Calculated properties

Crystal, Symmetry, Method, Result
RuCoTiSc, F-43m, r²SCAN, magnetic moment per atom 0.0 μB/atom
NbTlOBr₄, C2, r2SCAN+rVV10, shear modulus 14.4 GPa; elastic modulus (E) 35.2 GPa; Poisson ratio (ν) 0.23; volumetric mass density 5.55 g/cc; bulk modulus (K) 19.3 GPa; universal elastic anisotropy index 0.76
MnCaOS, Pnma, r2SCAN shifted to the HSE06 gap, "index of refraction along a at a wavelength of 589 nm 2.16; RI at 589 nm (along b) 2.30; n (E ∥ c, λ = 589 nm) 2.18"
Zn₁₆MgLa₂, R3m, r²SCAN, per-atom electron population of the occupied La(5d) states 3.4; occupied La 5d band center relative to the Fermi level -2.02 eV; per-atom electron population of the occupied La(4f) states 0.2; occupied La 4f band center relative to the Fermi level -1.51 eV; per-atom electron population of the occupied Zn(3d) states 10; occupied Zn 3d band center relative to the Fermi level -7.62 eV
AuMn₄C₂As, P-6m2, r²SCAN, magnitude of the spin contribution to the manganese magnetic moment in the presence of SOC 2.36 μB
antiperovskite Nd3InN, Pm-3m, r²SCAN, volume-normalised absorption cross-section of a small spherical particle in water over 400–700 nm 17 μm²/μm³; volume-normalised absorption cross-section of a small spherical particle in water over 700–1350 nm 3.1 μm²/μm³
AlCuDy, P-62m, r²SCAN, Bader partial charge averaged over Dy sites 1.43 e; Bader partial charge averaged over Cu sites -1.75 e; Bader partial charge averaged over Al sites 0.32 e
Na2CaCoCl6, R3, r2SCAN+U, E above hull 34 meV per atom; volumetric mass density 2.49 g/cc
C₁₅H₁₉BBr₂Fe, P-1, r2SCAN+rVV10 shifted to the HSE06 gap, threshold energy for direct absorption of 1 per micrometer 3.61 eV; theoretical absorption onset relative to the band gap 0.06 eV; threshold energy for direct absorption of 10 per micrometer 3.72 eV; α_direct at λ = 589 nm 0.00 per μm; photovoltaic efficiency limit of a 0.5 μm film from direct optical transitions 0.9 %
La21Co8Sn7C12, Fm-3m, r²SCAN, per-atom electron population of the occupied Sn(5s) states 1.4; occupied Sn 5s band center relative to the Fermi level -6.75 eV; per-atom electron population of the occupied Sn(5p) states 3.2; occupied Sn 5p band center relative to the Fermi level -1.31 eV; per-atom electron population of the occupied C(2p) states 3.2; occupied C 2p band center relative to the Fermi level -3.31 eV
GdCsTe₄, P4/nbm, r2SCAN+rVV10, per-atom electron population of the occupied Cs(5p) states 6.0; DOS-weighted average of E − E_VBM over occupied Cs 5p states -9.30 eV; per-atom electron population of the occupied Gd(5d) states 2.0; per-atom electron population of the occupied Gd(4f) states 7.1; DOS-weighted average of E − E_VBM over occupied Gd 4f states -5.80 eV; per-atom electron population of the occupied Te(5s) states 1.8
NbRh3, Pm-3m, r²SCAN, bare Drude plasma energy 5.78 eV; ħω of the lowest plasmon 9.77 eV; solar absorptance of an opaque sample 35 %; T_lum (film thickness 10 nm) 9 %; average imaginary part of the interband relative permittivity (800–2500 nm) 35